First-principles data

Within r2SCAN+U, NaBiCu2O4 in P4/nmm is found to have a mean Bader charge on sodium atoms of 0.87 e, a mean Bader charge on bismuth atoms of 1.74 e, a mean Bader charge on copper atoms of 1.10 e and a mean Bader charge on oxygen atoms of -1.20 e.
Within r²SCAN, Ta4CoAs in P4/mcc is found to have a mean Bader charge on tantalum atoms of 0.67 e, a mean Bader charge on cobalt atoms of -1.41 e and a mean Bader charge on arsenic atoms of -1.26 e.